DFT results

With r2SCAN+rVV10, we obtain for Ti3/Pt(111) (lowest-lying isomer found, unreacted with the support) (remark: this method missed its lab check; includes a reaction with the surface; rests on an intact structure that is metastable against reacting with the surface; the program warned about an electronic state) an energy to detach one atom as an isolated adatom of -2.77 eV.